Task: estimate the r2SCAN result for tetragonal WHf2Si2 in P4/mbm.
Answer: net magnetic moment 0.00 μB/atom

Task: estimate the r2SCAN result for hexagonal Sn7Au12Rb2 in P-6.
Answer: density 11.65 g/cm³, energy above competing phases 54 meV/atom, cohesive energy 3.26 eV/atom and states at Fermi level 0.33 per eV per atom